* RuCuSn (P4/nmm): vdW-DF-cx density of states within about 0.2 eV of the Fermi level 0.831 states/eV per atom